DFT results

According to r²SCAN with a full core hole, an O atom (of a hydroxyl; neighbours Ga at 1.89 Å (which has 4 O), Ga at 1.92 Å (4 O); H at 0.982 Å; 0.98 Å from the defect) at interstitial H (charge +1; as a hydroxyl; nearest metals Ga at 2.4 Å, Ga at 2.5 Å, Ga at 2.6 Å, Zn at 2.9 Å and Zn at 3.1 Å) in a-Ga-Zn-O (cation ratio Ga:Zn = 1:1) (remark: such values missed their lab check; a learned potential made the glass; includes a lasting rearrangement of the glass) has an O K-edge onset energy relative to that of the same atom in the defect-free cell of 1.34 eV and an O K-edge NEXAFS centroid shift referenced to the same atom without the defect of 0.94 eV. At the r²SCAN with a full core hole level, an O atom (neighbours Ga at 1.87 Å (which has 5 O), Ga at 1.88 Å (4 O), Ga at 1.96 Å (4 O); 2.87 Å from the defect) at an O vacancy (charge +2; the missing O was bonded to 2 In and 2 Ga; nearest metals Ga at 2.0 Å, In at 2.4 Å, In at 3.0 Å, Ga at 3.1 Å and In at 3.3 Å) in a-In-Ga-O (cation ratio In:Ga = 1:5) (remark: such values missed their lab check; a learned potential made the glass; includes a lasting rearrangement of the glass) shows an O K-edge onset energy relative to that of the same atom in the defect-free cell of 0.58 eV and an O K-edge NEXAFS centroid shift referenced to the same atom without the defect of 0.12 eV. According to LAK with a full core hole on r²SCAN geometries, an O atom (neighbours In at 2.22 Å (which has 5 O), In at 2.24 Å (5 O), Ga at 2.24 Å (5 O), In at 2.30 Å (5 O); 2.42 Å from the defect) at an O vacancy (charge +2; the missing O was bonded to 2 In and 1 Ga; nearest metals In at 1.9 Å, In at 2.3 Å, Ga at 2.6 Å, Ga at 3.1 Å and In at 3.2 Å) in amorphous In-Ga oxide (In:Ga = 1:1) (remark: such values missed their lab check; a learned potential made the glass) has an O K-edge onset energy relative to that of the same atom in the defect-free cell of -0.10 eV and an O K-edge NEXAFS centroid shift referenced to the same atom without the defect of -0.19 eV. According to r²SCAN with half a core hole, an O atom (neighbours In at 2.19 Å (which has 5 O), In at 2.25 Å (5 O), In at 2.29 Å (5 O), In at 2.32 Å (6 O); 1.68 Å from the defect) at an O vacancy (charge +2; the missing O was bonded to 4 In; nearest metals In at 2.0 Å, In at 2.3 Å, In at 2.5 Å, In at 2.6 Å and In at 3.1 Å) in amorphous InGaZnO_x (In/Ga/Zn molar ratio 4/1/1) (remark: such values missed their lab check; a learned potential made the glass; includes a lasting rearrangement of the glass) has an O K-edge onset energy relative to that of the same atom in the defect-free cell of -0.47 eV and an O K-edge NEXAFS centroid shift referenced to the same atom without the defect of -0.76 eV. At the r²SCAN with half a core hole level, an O atom (of a hydroxyl; neighbours Ga at 1.85 Å (which has 4 O), Ga at 2.09 Å (5 O); H at 0.987 Å; 0.99 Å from the defect) at interstitial H (charge +1; as a hydroxyl; nearest metals Ga at 2.3 Å, Ga at 2.4 Å, Ga at 2.6 Å, Zn at 2.6 Å and Zn at 3.0 Å) in a-Ga-Zn-O (cation ratio Ga:Zn = 2:1) (remark: such values missed their lab check; a learned potential made the glass) shows an O K-edge onset energy relative to that of the same atom in the defect-free cell of 1.19 eV and an O K-edge NEXAFS centroid shift referenced to the same atom without the defect of 0.73 eV. At the r²SCAN with half a core hole level, the O atom (of those within 4 Å) whose 1s level changes most at an O vacancy (charge 0) in amorphous InGaZnO4 quenched at 270 K/ps (remark: such values missed their lab check; a learned potential made the glass; some sites may ionize in a larger cell; some sites aren't minima in HSE06; some sites include a lasting rearrangement of the glass) shows an average defect-induced shift in the oxygen K-edge absorption onset over 32 sites, each referenced to the same atom without the defect of -0.41 eV, an O K-edge absorption onset shift relative to the same atom without the defect, minimum over 32 sites of -1.07 eV, a shift in the O K-edge onset energy relative to the same atom in the defect-free structure, highest value among 32 sites of 0.84 eV, a standard deviation (1σ) of the O K-edge absorption onset shift over 32 sites of 0.38 eV, a site-averaged O K-edge onset shift ΔE_onset for O bonded to 2 Ga and 1 Zn (3 sites, relative to the same atom in the defect-free cell) of -0.19 eV and a site-matched ΔE_0 of the O K edge onset relative to the pristine host, averaged over 3 sites bonded to 2 In, 1 Ga and 1 Zn of -0.68 eV. At the r²SCAN with a full core hole level, an O atom (neighbours Zn at 1.97 Å (which has 4 O), Zn at 1.98 Å (5 O), Zn at 2.07 Å (4 O), In at 2.16 Å (5 O); 2.86 Å from the defect) at an O vacancy (charge +2; the missing O was bonded to 2 In and 2 Zn; nearest metals In at 1.8 Å, Zn at 2.2 Å, Zn at 2.5 Å, In at 2.9 Å and Zn at 3.2 Å) in a-In-Zn-O (cation ratio In:Zn = 1:5) (remark: such values missed their lab check; a learned potential made the glass) shows an O K-edge onset energy relative to that of the same atom in the defect-free cell of -1.79 eV and an O K-edge NEXAFS centroid shift referenced to the same atom without the defect of -0.01 eV. According to LAK with a full core hole on r²SCAN geometries, an O atom (of a hydroxyl; neighbours Ga at 1.89 Å (which has 4 O), Zn at 2.02 Å (4 O), Zn at 2.20 Å (5 O); H at 1.007 Å; 1.01 Å from the defect) at interstitial H (charge +1; as a hydroxyl; nearest metals Ga at 2.4 Å, Zn at 2.5 Å, Zn at 2.5 Å, Ga at 2.6 Å and Ga at 2.8 Å) in a-Ga-Zn-O (cation ratio Ga:Zn = 5:1) (remark: such values missed their lab check; a learned potential made the glass) has an O K-edge onset energy relative to that of the same atom in the defect-free cell of 2.10 eV and an O K-edge NEXAFS centroid shift referenced to the same atom without the defect of 1.03 eV. According to r²SCAN with half a core hole, an O atom (neighbours Ga at 1.82 Å (which has 4 O), Zn at 2.01 Å (4 O), In at 2.28 Å (5 O), In at 2.46 Å (6 O); 3.28 Å from the defect) at an O vacancy (charge +2; the missing O was bonded to 3 In; nearest metals In at 2.3 Å, In at 2.4 Å, In at 2.5 Å, Zn at 3.2 Å and In at 3.4 Å) in amorphous InGaZnO_x (In/Ga/Zn molar ratio 2/1/2) (remark: such values missed their lab check; a learned potential made the glass; includes a lasting rearrangement of the glass) has an O K-edge onset energy relative to that of the same atom in the defect-free cell of 0.05 eV and an O K-edge NEXAFS centroid shift referenced to the same atom without the defect of -0.29 eV. According to r²SCAN with half a core hole, an O atom (neighbours Zn at 1.92 Å (which has 4 O), In at 2.05 Å (5 O), In at 2.12 Å (5 O); 2.5 Å from the defect) at an O vacancy (charge +2; the missing O was bonded to 3 In and 1 Zn; nearest metals In at 2.3 Å, In at 2.5 Å, In at 2.6 Å, In at 2.8 Å and Zn at 2.9 Å) in a-In-Zn-O (cation ratio In:Zn = 2:1) (remark: such values missed their lab check; a learned potential made the glass; includes a lasting rearrangement of the glass) has an O K-edge onset energy relative to that of the same atom in the defect-free cell of -0.27 eV and an O K-edge NEXAFS centroid shift referenced to the same atom without the defect of 0.04 eV. According to r²SCAN with half a core hole, an O atom (neighbours Ga at 1.83 Å (which has 4 O), Ga at 1.92 Å (4 O), Ga at 1.98 Å (5 O); 1.82 Å from the defect) at an O vacancy (charge +2; the missing O was bonded to 3 Ga; nearest metals Ga at 2.0 Å, Ga at 2.2 Å, Ga at 2.6 Å, Ga at 3.1 Å and Ga at 3.4 Å) in amorphous-phase Ga2O3 (remark: such values missed their lab check; a learned potential made the glass) has an O K-edge onset energy relative to that of the same atom in the defect-free cell of -0.04 eV and an O K-edge NEXAFS centroid shift referenced to the same atom without the defect of -0.08 eV. At the r²SCAN with half a core hole level, an O atom (neighbours Zn at 1.87 Å (which has 4 O), Ga at 1.95 Å (5 O), Zn at 2.07 Å (4 O), In at 2.28 Å (5 O); 2.17 Å from the defect) at an O vacancy (charge +2; the missing O was bonded to 1 In, 1 Ga and 2 Zn; nearest metals Zn at 1.9 Å, Ga at 2.0 Å, In at 2.0 Å, Zn at 2.7 Å and Zn at 3.7 Å) in amorphous InGaZnO_x (In/Ga/Zn molar ratio 2/1/1) (remark: such values missed their lab check; a learned potential made the glass; includes a lasting rearrangement of the glass) shows an O K-edge onset energy relative to that of the same atom in the defect-free cell of -1.34 eV and an O K-edge NEXAFS centroid shift referenced to the same atom without the defect of -0.39 eV. According to LAK with a full core hole on r²SCAN geometries, an O atom (neighbours Ga at 1.91 Å (which has 4 O), Ga at 1.98 Å (4 O), Zn at 2.03 Å (4 O), In at 2.29 Å (5 O); 3.05 Å from the defect) at an O vacancy (charge +2; the missing O was bonded to 2 In and 2 Zn; nearest metals Zn at 2.2 Å, Zn at 2.2 Å, Ga at 2.7 Å, In at 2.8 Å and In at 2.9 Å) in amorphous InGaZnO_x (In/Ga/Zn molar ratio 1/1/4) (remark: such values missed their lab check; a learned potential made the glass) has an O K-edge onset energy relative to that of the same atom in the defect-free cell of 0.59 eV and an O K-edge NEXAFS centroid shift referenced to the same atom without the defect of 0.19 eV. At the r²SCAN with a full core hole level, an O atom (of a hydroxyl; neighbours Zn at 2.05 Å (which has 5 O), In at 2.16 Å (6 O), In at 2.63 Å (6 O); H at 0.975 Å; 0.97 Å from the defect) at interstitial H (charge +1; as a hydroxyl; nearest metals Zn at 2.4 Å, Ga at 2.5 Å, In at 2.6 Å, In at 2.9 Å and Ga at 3.0 Å) in amorphous In-Ga-Zn oxide (In:Ga:Zn = 3:2:1) (remark: such values missed their lab check; a learned potential made the glass) shows an O K-edge onset energy relative to that of the same atom in the defect-free cell of 1.63 eV and an O K-edge NEXAFS centroid shift referenced to the same atom without the defect of 0.87 eV. At the r²SCAN with a full core hole level, an O atom (neighbours Ga at 1.86 Å (which has 4 O), Ga at 1.87 Å (3 O), In at 2.27 Å (6 O); 2.2 Å from the defect) at an O vacancy (charge 0; the missing O was bonded to 1 In and 2 Ga; nearest metals Ga at 1.2 Å, In at 2.2 Å, Ga at 2.6 Å, Ga at 2.8 Å and Ga at 3.5 Å) in a-In-Ga-O (cation ratio In:Ga = 1:2) (remark: such values missed their lab check; a learned potential made the glass) shows an O K-edge onset energy relative to that of the same atom in the defect-free cell of -0.14 eV and an O K-edge NEXAFS centroid shift referenced to the same atom without the defect of -0.50 eV. At the r²SCAN with half a core hole level, an O atom (of a hydroxyl; neighbours Ga at 1.89 Å (which has 4 O), In at 2.35 Å (6 O), Zn at 2.38 Å (5 O); H at 0.970 Å; 0.97 Å from the defect) at interstitial H (charge +1; as a hydroxyl; nearest metals Ga at 2.4 Å, In at 2.7 Å, Ga at 3.0 Å, Zn at 3.1 Å and Ga at 3.4 Å) in amorphous InGaZnO_x (In/Ga/Zn molar ratio 1/4/1) (remark: such values missed their lab check; a learned potential made the glass) shows an O K-edge onset energy relative to that of the same atom in the defect-free cell of 2.54 eV and an O K-edge NEXAFS centroid shift referenced to the same atom without the defect of 1.31 eV. According to LAK with a full core hole on r²SCAN geometries, an O atom (neighbours Ga at 1.87 Å (which has 4 O), In at 2.18 Å (5 O), In at 2.26 Å (3 O), In at 2.34 Å (6 O); 2.45 Å from the defect) at an O vacancy (charge 0; the missing O was bonded to 2 In and 1 Ga; nearest metals In at 1.4 Å, Ga at 1.8 Å, In at 2.9 Å, In at 3.3 Å and Zn at 3.5 Å) in amorphous InGaZnO_x (In/Ga/Zn molar ratio 3/1/1) (remark: such values missed their lab check; a learned potential made the glass; includes a lasting rearrangement of the glass) has an O K-edge onset energy relative to that of the same atom in the defect-free cell of 0.19 eV and an O K-edge NEXAFS centroid shift referenced to the same atom without the defect of -0.04 eV. At the r²SCAN with a full core hole level, an O atom (neighbours Zn at 1.90 Å (which has 4 O), Zn at 1.92 Å (4 O), Zn at 1.96 Å (4 O), Zn at 2.34 Å (4 O); 2.35 Å from the defect) at an O vacancy (charge 0; the missing O was bonded to 1 Ga and 3 Zn; nearest metals Zn at 1.5 Å, Ga at 1.6 Å, Zn at 2.0 Å, Zn at 2.7 Å and Zn at 3.5 Å) in amorphous InGaZnO_x (In/Ga/Zn molar ratio 1/3/6) (remark: such values missed their lab check; a learned potential made the glass) shows an O K-edge onset energy relative to that of the same atom in the defect-free cell of -0.19 eV and an O K-edge NEXAFS centroid shift referenced to the same atom without the defect of -0.20 eV. According to r²SCAN with a full core hole, an O atom (neighbours Zn at 1.98 Å (which has 4 O), Zn at 1.99 Å (4 O), Zn at 2.00 Å (4 O), In at 2.08 Å (5 O); 2.38 Å from the defect) at an O vacancy (charge +2; the missing O was bonded to 2 In and 2 Zn; nearest metals In at 2.4 Å, Zn at 2.5 Å, Zn at 2.7 Å, In at 2.8 Å and Zn at 2.9 Å) in a-In-Zn-O (cation ratio In:Zn = 1:2) (remark: such values missed their lab check; a learned potential made the glass; includes a lasting rearrangement of the glass) has an O K-edge onset energy relative to that of the same atom in the defect-free cell of -0.31 eV and an O K-edge NEXAFS centroid shift referenced to the same atom without the defect of 0.04 eV. At the r²SCAN with a full core hole level, an O atom (of a hydroxyl; neighbours In at 2.15 Å (which has 6 O), In at 2.17 Å (5 O), In at 2.40 Å (6 O); H at 0.994 Å; 0.99 Å from the defect) at interstitial H (charge +1; as a hydroxyl; nearest metals In at 2.6 Å, Ga at 2.6 Å, In at 2.7 Å, In at 3.1 Å and In at 3.2 Å) in amorphous InGaZnO_x (In/Ga/Zn molar ratio 2/1/3) (remark: such values missed their lab check; a learned potential made the glass; includes a lasting rearrangement of the glass) shows an O K-edge onset energy relative to that of the same atom in the defect-free cell of 1.93 eV and an O K-edge NEXAFS centroid shift referenced to the same atom without the defect of 1.17 eV. According to r²SCAN with half a core hole, an O atom (neighbours Zn at 2.02 Å (which has 5 O), In at 2.17 Å (5 O), In at 2.18 Å (5 O), Zn at 2.29 Å (4 O); 2.66 Å from the defect) at an O vacancy (charge 0; the missing O was bonded to 2 In and 2 Zn; nearest metals In at 1.7 Å, In at 2.0 Å, Zn at 2.1 Å, Zn at 2.5 Å and In at 3.6 Å) in a-In-Zn-O (cation ratio In:Zn = 1:1) (remark: such values missed their lab check; a learned potential made the glass) has an O K-edge onset energy relative to that of the same atom in the defect-free cell of -0.16 eV and an O K-edge NEXAFS centroid shift referenced to the same atom without the defect of -0.31 eV. At the LAK with a full core hole on r²SCAN geometries level, an O atom (neighbours Ga at 1.87 Å (which has 4 O), Ga at 1.93 Å (4 O), Ga at 1.94 Å (5 O); 2.69 Å from the defect) at an O vacancy (charge +2; the missing O was bonded to 1 In, 2 Ga and 1 Zn; nearest metals Zn at 2.2 Å, Ga at 2.3 Å, Ga at 2.3 Å, In at 2.5 Å and Ga at 3.3 Å) in amorphous InGaZnO_x (In/Ga/Zn molar ratio 2/3/1) (remark: such values missed their lab check; a learned potential made the glass; includes a lasting rearrangement of the glass) shows an O K-edge onset energy relative to that of the same atom in the defect-free cell of -0.69 eV and an O K-edge NEXAFS centroid shift referenced to the same atom without the defect of -0.29 eV. According to r²SCAN with a full core hole, an O atom (neighbours Ga at 1.78 Å (which has 4 O), Ga at 1.80 Å (4 O); 3.77 Å from the defect) at an O vacancy (charge 0; the missing O was bonded to 1 In and 2 Ga; nearest metals Ga at 1.4 Å, Ga at 1.5 Å, In at 3.3 Å, In at 3.4 Å and Ga at 3.5 Å) in amorphous InGaZnO_x (In/Ga/Zn molar ratio 1/2/1) (remark: such values missed their lab check; a learned potential made the glass; includes a lasting rearrangement of the glass) has an O K-edge onset energy relative to that of the same atom in the defect-free cell of -0.61 eV and an O K-edge NEXAFS centroid shift referenced to the same atom without the defect of -0.05 eV. At the r²SCAN with a full core hole level, an O atom (neighbours Ga at 1.83 Å (which has 4 O), Ga at 1.85 Å (4 O), Zn at 2.14 Å (4 O); 3.19 Å from the defect) at an O vacancy (charge 0; the missing O was bonded to 1 In and 2 Zn; nearest metals Zn at 1.9 Å, Zn at 2.0 Å, Ga at 2.7 Å, In at 2.7 Å and Zn at 3.5 Å) in amorphous In-Ga-Zn oxide (In:Ga:Zn = 1:1:2) (remark: such values missed their lab check; a learned potential made the glass) shows an O K-edge onset energy relative to that of the same atom in the defect-free cell of 0.43 eV and an O K-edge NEXAFS centroid shift referenced to the same atom without the defect of 0.20 eV.